{"compound": "cesium oxide Cs2O2", "space_group": "Immm", "method": "PBEsol, on the structure from HSE06", "electronic dielectric constant calculated with PBEsol": 3.21}
{"compound": "yttrium silver oxide YAgO2", "space_group": "R-3m", "method": "PBEsol, on the structure from HSE06", "electronic dielectric constant calculated with PBEsol": 5.09}